Q: What does RPBE on rescaled r²SCAN geometries give for a free-standing [100] NW (diameter 1.57 nm) of Si$_{2}$Ti (space group Fddd) (a shortest and c longest, Ti$_{22}$Si$_{44}$ per period, 66 atoms in total) (remark: this method missed its lab check on elements' work functions; partly reconstructed from the ideal cut)?
A: The Φ is 4.17 eV.